At the r²SCAN on HSE06 geometries level, the N-C pair (N_B–C_B) in h-boron nitride (at the measured lattice, charge 0, spin 1/2, about C1 symmetry, nucleus: B with 3 N at 1.45 to 1.47 Å, 2.49 Å from the atom with the most spin) (remark: in a test radical the isotropic part was over 25% off the all-electron value) shows an a_iso(¹¹B) of 13.9 MHz and a dipolar hyperfine coupling T of ¹¹B (A∥ = a_iso + 2T) of 2.53 MHz. At the ωB97M-V/SMD//B3LYP-D4 with no outer waters level, aqueous complex formation ([Hg(C₃H₄N₂)(H₂O)₅]^2+ + C₃H₄N₂ = [Hg(C₃H₄N₂)₂(H₂O)₂]^2+ + 3 H₂O) (ligand, in any protonation state: imidazole) (remark: this method missed its lab check; the method's mean absolute error on like measurements is 9.3 log units) shows a log10 of the association constant at 25 °C of 11.1 and a standard-state reaction Gibbs free energy (25 °C) of -63.2 kJ/mol. According to HSE06+rVV10 on r²SCAN+rVV10 geometries, one Cr atom on free-standing pristine monolayer 1H-WSe2, at 2% biaxial tension (remark: not checked against measurements; assumes that the spin changes freely) has a trans-sheet penetration energy barrier measured from the as-landed position of 2.06 eV. According to HSE06 on r²SCAN geometries, an O atom (bonded to 2 Ga and 1 Zn at 1.85 to 1.89 Å) in amorphous In-Ga-Zn oxide (In:Ga:Zn = 1:1:2) (defect-free, quenched sample 8) (remark: such values missed their lab check; a learned potential made the glass) has a ¹⁷O quadrupolar coupling constant C_Q of 5.58 MHz. At the ωB97M-V//ωB97X-D3(BJ) level, RhCl₃ + (CH₃)₃CNH₂ → Rh((CH₃)₃CNH)Cl₂ + HCl (protonolysis, gas phase) (remark: this method missed its lab check on transition metals' reaction enthalpies; a ground state's spin is unsure) shows an enthalpy of reaction at 298 K of -24.1 kJ/mol, a reaction Gibbs energy ΔrG at 100 °C and 1 bar of -20.9 kJ/mol, a reaction Gibbs energy ΔrG at 200 °C and 1 bar of -19.7 kJ/mol, a reaction Gibbs energy ΔrG at 300 °C and 1 bar of -18.6 kJ/mol and a reaction Gibbs energy ΔrG at 400 °C and 1 bar of -17.6 kJ/mol. At the HSE06 level, the S-B pair (S_N–B_Al) in aluminum nitride (minimum-energy configuration at every charge state) (remark: not checked against measurements) shows a (+/-) thermodynamic transition level above the valence band edge of 5.12 eV, a pressure coefficient of the (+1/-1) transition level relative to the valence band maximum of 15 meV/GPa and a pressure coefficient of the (+1/-1) transition level relative to the conduction band, as depth below the CBM of 29 meV/GPa. At the HSE06 (partly with r²SCAN force constants) + T-matrix and Boltzmann transport level, Fe at an interstitial site (Feᵢ) in rutile tin dioxide (P4₂/mnm, #136) (charge state +2, 4 unpaired electrons, free-carrier scattering neglected, defect concentration 1 × 10²⁰ cm⁻³) (remark: the same calculation in r2SCAN missed its lab check on dopants that give free carriers; the defect's scattering is probably a little low; leaves out scattering by the defect's spin or reorientation) shows an average inverse relaxation time for phonon-defect scattering at 1.5 THz of 2.7 ns⁻¹, an average inverse relaxation time for phonon-defect scattering at 2 THz of 11 ns⁻¹, an average inverse relaxation time for phonon-defect scattering at 3 THz of 110 ns⁻¹, an average inverse relaxation time for phonon-defect scattering at 4 THz of 110 ns⁻¹, an average inverse relaxation time for phonon-defect scattering at 6 THz of 120 ns⁻¹ and an average inverse relaxation time for phonon-defect scattering at 8 THz of 120 ns⁻¹. According to r²SCAN+rVV10, the band of the bend of OH bonded to Si (mixed with the Si-O stretch of OH bonded to Si; motion of the slab's own bonds; the higher in wavenumber of 2 such; one mode per cell) at the reacting site after the step Mg-O-H* + HfCl4 → Mg-O-HfCl3* + HCl (earlier: MgCp2 binds at O-H and loses Cp as CpH, then H2O replaces the grafted group's Cp with OH, releasing CpH) on hydroxylated α-cristobalite SiO₂(101) (single silanols, 4.9 OH/nm²) (1.6 nm² supercell) (remark: the product may have lower forms) has a relative weight of the specified vibration in the band of 41 %. According to PBEsol, sodium at the coincidence interface joining Cu(111) to bcc Ta(110) (one impurity atom per 0.78 nm², near-coincidence match of 14:10 surface cells, in-plane rotation 10.2°, misfit accommodated by straining the tantalum 3.1% and -2.7%) (remark: not checked against measurements; an idealized interface, with no sites tried inside the Ta) has an E_seg at the most favorable segregation site, relative to a substitutional site in bulk Cu (negative if bound) of -0.25 eV. At the level of a mean-field microkinetic model on rev-vdW-DF2 (worse than guessing on published processes), thermal ALD of ScSi on Sc/Si-terminated ScSi(010) (axes c < a < b) from Sc(N(CH3)2)3, then SiHCl3, then H2 (doses: 10 Pa for 2 s then 100 Pa for 10 s then 100 Pa for 10 s, with 5 s purges) (remark: this model missed its lab check; the model has no silicide that is richer in Si; growth from the precursor alone may be false; the model has no sink for the precursor's carbon, so any that stays limits growth; some by-products' volatility is assumed; no growth of ScSi, with solid SiC favoured; that may be false, as this functional puts deposition too far uphill) shows a net growth per cycle (GPC) of Sc at 100 °C of 0.00 atoms/nm². According to r²SCAN+rVV10//rev-vdW-DF2, the reaction Hf(N(CH3)2)2(NH2)(Cp)* → Hf(HN(CH3)2)(N(CH3)2)Cp(NH)* on Hf/N-terminated HfN(100) (remark: this method puts whole depositions too far uphill) has a ΔE of reaction with adsorbates at infinite separation of 0.93 eV. According to PBEsol on HSE06 geometries, the P-Mg pair (P_Si–Mg_Si) in beta-silicon nitride (P6₃/m, #176) (charge 0, spin 1/2, about C1 symmetry, nucleus: Mg with 4 N at 1.92 to 2.00 Å, part of the defect, 2.0 Å from the atom with the most spin) (remark: the isotropic part lacks core polarization) has a ²⁵Mg Fermi contact term a_iso of 2.20 MHz and an anisotropic ²⁵Mg hyperfine coupling constant b (A∥ = a + 2b) of -0.14 MHz. At the r2SCAN level, an In atom (bonded to 4 O; 3.25 Å from the defect) at an O vacancy holding one H (charge -1; as H on metal; the missing O was bonded to 3 In and 1 Ga; nearest metals In at 1.9 Å, Ga at 2.1 Å, In at 2.1 Å, In at 2.6 Å and In at 3.3 Å) in amorphous In-Ga mixed oxide with a molar In-to-Ga ratio of 2:1 (remark: such values missed their lab check, which had only other elements; a learned potential made the glass; the structure isn't a minimum in HSE06; it may ionize in a larger cell; metals trap two of the electrons, and in HSE06 such forms are almost never as stable as charge +1) shows a C_Q(¹¹⁵In) of 110 MHz and a quadrupolar asymmetry of 0.83. According to PBEsol, Ba/Nb co-substituted Pca2₁ Hf₀.₅Zr₀.₅O₂ (Ba on 6.25% of cation sites, Nb on 12.5% of cation sites) (mechanically free, single SQS configuration Hf₁₃Zr₁₃Nb₄Ba₂O₆₄, uniform polarization flip, spacer layers turn polar and polar layers turn into spacers) (remark: not checked against measurements; another path to the same state is lower) has a barrier height for polarization switching of 63.7 meV per formula unit. According to binary-encounter-Bethe (BEB) theory on G0W0 levels//ωB97X-D3(BJ), gaseous TaH2F (name: fluorodihydridotantalum) (remark: not checked against measurements) has a total electron-impact ionization cross section at 50 eV of 7.34 Å², a total electron-impact ionization cross section at 70 eV of 7.61 Å², a total electron-impact ionization cross section at 100 eV of 7.36 Å², a total electron-impact ionization cross section at 200 eV of 5.90 Å², a total electron-impact ionization cross section at 500 eV of 3.53 Å² and a total electron-impact ionization cross section at 1000 eV of 2.16 Å². According to r2SCAN, substitutional K on the Ta site (K_Ta) in tantalum hemicarbide (P3̄m1, #164) (remark: not checked against measurements) has a defect formation energy of dissolved K, chemical potentials fixed by bulk K and bulk Ta of 7.76 eV. According to r²SCAN ΔSCF, the Si-Si pair (Si_B–Si_B) in cubic boron arsenide (charge 0, atom: As with 2 B at 1.99 Å and 2 Si at 2.27 to 2.28 Å, 2.3 Å from the defect) (remark: such values missed their lab check; one k-point can split like atoms by about 0.3 eV) has a ΔEB(As 3d) relative to the perfect crystal of -0.57 eV, an initial-state contribution to the As 3d core-level shift relative to the perfect crystal of -0.29 eV and a final-state term of the As 3d CLS (referenced to the defect-free bulk) of -0.28 eV. At the HSE06 on r²SCAN geometries level, an In atom (neighbours O at 2.06, 2.14, 2.21, 2.25 and 2.26 Å; nearest metal Zn at 3.01 Å; 3.97 Å from the defect) at an O vacancy with one H 2.7 Å away (charge 0; as H on metal; the missing O was bonded to 2 In and 1 Zn; the metals nearest to the vacant site are In at 1.7 Å, Zn at 2.1 Å, In at 2.2 Å, In at 3.1 Å and Zn at 3.7 Å) in amorphous In-Zn mixed oxide with a molar In-to-Zn ratio of 1:1 (remark: a learned potential made the glass; this form is never the stable one in HSE06) shows a site-projected s spin magnetisation (PAW sphere) of 0.002 electrons, a p-orbital spin population in the atom's PAW sphere of 0.001 electrons and a d-orbital spin population in the atom's PAW sphere of 0.001 electrons. At the binary-encounter-Bethe (BEB) theory on G0W0 levels//ωB97X-D3(BJ) level, gaseous SiH2(PH3) (name: dihydrido(phosphine)silicon) (remark: not checked against measurements) shows a total electron-impact ionization cross section at 70 eV of 10.1 Å², a total electron-impact ionization cross section at 100 eV of 9.21 Å², a total electron-impact ionization cross section at 200 eV of 6.64 Å², a total electron-impact ionization cross section at 500 eV of 3.61 Å² and a total electron-impact ionization cross section at 1000 eV of 2.12 Å². At the r2SCAN level, an In atom (neighbours O at 2.07, 2.14, 2.14, 2.17, 2.23 and 2.57 Å; nearest metal Ga at 2.94 Å; 5.16 Å from the defect) at an O vacancy holding one H (charge 0; as H on metal; the missing O was bonded to 1 In, 1 Ga and 1 Zn; nearest metals Ga at 1.8 Å, Zn at 2.2 Å, In at 2.5 Å, Zn at 3.2 Å and Ga at 3.2 Å) in amorphous phase of In-Ga-Zn-O with 1:2:1 cation stoichiometry (remark: a learned potential made the glass; this form is never the stable one in HSE06) shows a site-projected s spin magnetisation (PAW sphere) of 0.003 electrons, a p-orbital spin population in the atom's PAW sphere of 0.001 electrons and a d-orbital spin population in the atom's PAW sphere of 0.000 electrons. According to r²SCAN-D4/SMD//B3LYP-D4, F⁻ attack on SiF₃-CH₂Si(OH)₃ (a cluster representing SiC or SiCO) with Si–C cleavage in water (extra explicit waters: 3, etchant: 1 M, mechanism: associative) (remark: this method missed its lab check) has an effective activation Gibbs energy at 25 °C (maximum rise above the lowest preceding minimum, reactants and off-path minima included) of 108.6 kJ/mol and a log10 k (Eyring, per bond, k in s⁻¹, 25 °C, 1 M etchant) of -6.2. At the r²SCAN on r²SCAN+rVV10 geometries level, a Cl atom (in Cl4Si2; bonded to Si, and to La of the surface; one of 2 alike) of reacted Si2Cl6 (split into Cl4Si2 (on La and O) and 2 × Cl (on La)) on bare (0001)-oriented slab of hexagonal La₂O₃ (coverage 0.83 × 10¹⁴ cm⁻²) (remark: other products may be lower) shows a ground-state Bader charge of Cl of -0.75 e and a range of initial-state Cl 2p3/2 core-level shifts among like atoms (max − min) of 0.09 eV. At the rev-vdW-DF2//r²SCAN+rVV10 level, the reaction F* + H* → HF(g) (recombinative desorption) at an adatom and the nearest rest atom (Ge-F and Ge-H) on otherwise adsorbate-free Si(111)-2×2 with adatoms (surface cell area 1.54 nm²) (remark: r2SCAN+rVV10 missed its lab check on barriers) shows a reaction barrier of 1.72 eV and a reverse reaction barrier relative to the adsorbed product state of 0.36 eV. According to r²SCAN+rVV10, the reaction O-H* + Ta(NMe2)5 → O-Ta(NMe2)4* + HNMe2 (first ligand exchange) on chlorinated α-Al₂O₃(0001), with 5.1 terminal Cl and 5.1 bridging OH per nm² (surface cell area 1.37 nm²) (remark: not checked against measurements; other bonds change too) has a ΔE_rxn from the separated reactants to the separated products of -0.25 eV, a product-complex energy relative to the separated reactants (products adsorbed, not yet desorbed) of -0.79 eV and an E_des of the gaseous product of 0.55 eV. According to HSE06, P42/nmc-phase ZrO₂ whose cation sites are 12.5% Eu and whose O sites are 3.12% vacant, the vacancies compensating the dopant (stress-free, Zr₂₈Eu₄O₆₂ SQS supercell, one configuration) (remark: not checked against measurements; the tetragonal cell is distorted, and is tetragonal only on average; the cell is held, and may deform if free) has a mean electronic dielectric constant of 4.61. According to transition-state theory with Eckart tunneling on PW6B95-D3(BJ)//ωB97X-D3(BJ), the exchange reaction BH₂CH₃(g) + SiH₄(g) → BH₃(g) + SiH₃CH₃(g) (remark: not checked against measurements) has a log10 k_HPL at 100 °C (k in cm³/molecule/s) of -23.1, a log10 k_HPL at 200 °C (k in cm³/molecule/s) of -21.2, a log10 k_HPL at 300 °C (k in cm³/molecule/s) of -19.9 and a log10 k_HPL at 400 °C (k in cm³/molecule/s) of -18.9. According to r2SCAN, CuI (F-43m) (in shear on (111) along [-1-12], other stresses relaxed) has a true shear stress at a shear strain of 1.4% of 0.17 GPa, a true shear stress at a shear strain of 3.5% of 0.42 GPa, a true shear stress at a shear strain of 7% of 0.89 GPa, a true shear stress at a shear strain of 10.5% of 1.39 GPa, a true shear stress at a shear strain of 14% of 1.93 GPa and a true shear stress at a shear strain of 17.5% of 2.50 GPa. According to r²SCAN+rVV10, wurtzite-type Al₀.₇₅Sc₀.₂₅N containing Zr at 6.25% of cation sites and charge-balancing cation vacancies at 2.08% of cation sites ((0001) film, in-plane biaxial strain -2%, a single quasi-random Al₃₂Sc₁₂Zr₃N₄₈ configuration, best (lowest) unconstrained path found for reversing P in 48 f.u.) (remark: not checked against measurements) has a barrier height for polarization switching of 70.3 meV per formula unit. At the PW6B95-D3(BJ)//ωB97X-D3(BJ) (ωB97X-V for some structures) level, the RuOF₄···H₂O₂ precursor complex on the gas-phase protolysis pathway to RuO(OOH)F₃ + HF (singlet state) (remark: not checked against measurements) shows an enthalpy at 298 K with respect to the infinitely separated reactants of -46.0 kJ/mol. According to r2SCAN, a Zn atom (bonded to 4 O; 1.99 Å from the defect) at an O vacancy (charge +2; the missing O was bonded to 1 Ga and 3 Zn; nearest metals Zn at 2.0 Å, Zn at 2.4 Å, Zn at 2.6 Å, Ga at 2.6 Å and Zn at 3.0 Å) in amorphous Ga-Zn mixed oxide with a molar Ga-to-Zn ratio of 1:5 (remark: such values missed their lab check; a learned potential made the glass) has a ⁶⁷Zn quadrupolar coupling constant C_Q of -12.4 MHz and a quadrupolar asymmetry of 0.59. At the HSE06 level, the S-Bi pair (S_Ge–Bi_Ge) in germanium (net spin moment: 0 μB for charge +1, 1 μB for charge 0) (remark: it has rearranged away from the named sites; one charge is never the lowest (negative U); such values missed their lab check) shows a relaxation energy in charge state +1, from the equilibrium geometry of charge state 0 of 0.33 eV, an electron–phonon coupling strength (Huang–Rhys factor) in charge state +1, from the geometry of charge state 0 of 23, an energy of the effective phonon mode at charge +1, 1D configuration coordinate for the +1/0 transition of 14 meV, an energy of the effective phonon mode at charge 0, 1D configuration coordinate for the +1/0 transition of 9 meV and a luminescence band width at 0 K for capture of a hole by the defect with charge 0 of 0.16 eV. According to r²SCAN on r²SCAN+rVV10 geometries, the reaction Zr-O + NH3 → Zr-NH2 + H-O of one molecule with one Zr-O bond in a-Zr₂Al₂O₇ (one typical site with d(Zr–O) = 2.17 Å, CN(attacked Zr) = 8 O, CN(leaving O) = 1 Al + 2 Zr, angles at O = 97° and 112° to this bond) (remark: the same calculation in r2SCAN+rVV10 missed its lab check on reaction energies; a learned potential made the glass; other bonds change too; the search is unsure in glasses with a metal; the attacked bond doesn't fully break) has an energy of the product minus that of the free molecule plus the empty glass of 2.85 eV.